formula; space group; functional; result
Ni3Cu4Zn intermetallic; C2/m; r2SCAN; "electrons per atom (filled shells, Ni 3d) 8.9; band centre from the Fermi level (filled shells, Ni 3d) -1.65 eV; electrons per atom (filled shells, Cu 3d) 9.8; band centre from the Fermi level (filled shells, Cu 3d) -3.04 eV; electrons per atom (filled shells, Zn 3d) 10; band centre from the Fermi level (filled shells, Zn 3d) -7.62 eV"
Cs4CoCl6 (cesium cobalt chloride); Cc; r2SCAN+U+rVV10; "electrons per atom (filled shells, Cs 5p) 6.0; band centre from the valence band top (filled shells, Cs 5p) -6.36 eV; electrons per atom (filled shells, Co 3d) 7.2; band centre from the valence band top (filled shells, Co 3d) -2.80 eV; electrons per atom (filled shells, Cl 3p) 5.7; band centre from the valence band top (filled shells, Cl 3p) -1.15 eV"
Ge2SbSe3; P2_1/m; r2SCAN+rVV10; "electrons per atom (filled shells, Ge 4s) 1.7; band centre from the Fermi level (filled shells, Ge 4s) -7.79 eV; electrons per atom (filled shells, Ge 4p) 2.2; electrons per atom (filled shells, Sb 5s) 1.8; band centre from the Fermi level (filled shells, Sb 5s) -9.03 eV; electrons per atom (filled shells, Sb 5p) 2.8"
Sr2NiGa2 intermetallic; C2/m; r2SCAN; "electrons per atom (filled shells, Ni 3d) 9.0; band centre from the Fermi level (filled shells, Ni 3d) -1.64 eV; electrons per atom (filled shells, Ga 4s) 1.5; band centre from the Fermi level (filled shells, Ga 4s) -5.98 eV; electrons per atom (filled shells, Ga 4p) 2.7; band centre from the Fermi level (filled shells, Ga 4p) -1.73 eV"